First-principles data

We ran hybrid DFT (HSE06) on TiFeIrZn [F-43m] (spins tetrahedral) and found that its magnetic moment per atom is 0.0 μB/atom.